Calculated properties

| Formula | System | Functional | Remark | Result |
|---|---|---|---|---|
| hydroxylated α-Al2O3(0001), with 15.3 bridging OH per nm² | C atom (in a molecule with no bond to the surface; bonded to 2 H, C and Ru; one of 2 alike) of intact adsorbed tricarbonyl(2,3-dimethylbutadiene)ruthenium, coverage 0.73 per nm² | r2SCAN+rVV10 | - | shortest bond length C-H 1.08 Å; longest bond length C-H 1.09 Å; bond length C-C 1.44 Å; bond length C-Ru 2.20 Å; height above the adsorbate-free surface's top heavy atom 3.1 Å |
| Ge(111) with a full monolayer of H, one bound to each top Ge atom | C atom (in C6H18HfN3; bonded to 3 H and N; one of 6 alike) of the adsorbed product of the step Ge-H* + Hf(NMe2)4 → Ge-Hf(NMe2)3* + HNMe2, at a coverage of 0.80/nm² | r2SCAN+rVV10 | the product may have lower forms | shortest bond length C-H 1.09 Å; longest bond length C-H 1.10 Å; bond length C-N 1.44 Å; height above the adsorbate-free surface's top heavy atom 4.3 Å |
| bare monoclinic HfO2(001) | C atom (bonded to 3 H and Al; one of 2 alike) of intact adsorbed AlMe2(OiPr), coverage 0.95 per nm² | r2SCAN+rVV10 | the surface is metastable, as it has a lower form; at best metastable, as a reacted form is lower; a bond of the surface opens | shortest bond length C-H 1.09 Å; longest bond length C-H 1.10 Å; bond length C-Al 1.95 Å; height above the adsorbate-free surface's top heavy atom 2.9 Å |
| bare Pt(111) slab | C atom (bonded to 3 H and N; one of 2 alike) of intact adsorbed SiMe3(NMe2), at a coverage of 0.94/nm² | r2SCAN+rVV10 | - | shortest bond length C-H 1.09 Å; longest bond length C-H 1.10 Å; bond length C-N 1.49 Å; height above the adsorbate-free surface's top heavy atom 2.9 Å |